Simulation summary

In-Ga-O in the amorphous phase (In:Ga at. ratio 1:5), In atom (bonded to 6 O; 2.55 Å from the defect) at interstitial H (charge -1; as a hydroxyl; nearest metals In at 2.5 Å, Ga at 2.6 Å, Ga at 2.6 Å, In at 3.0 Å and Ga at 3.2 Å)
functional: DFT (r2SCAN)
remark: not checked against measurements; a learned potential made the glass; metals trap two of the electrons, and in HSE06 such forms are almost never as stable as charge +1; without the cell's charged background, about 0.2 eV higher per unit of positive charge; with the core hole its sign may differ
In 1s binding energy shift in the initial-state approximation, relative to the In mean in the pristine film: 0.18 eV
initial-state chemical shift of the In 1s XPS binding energy from the same atom's defect-free value: -0.08 eV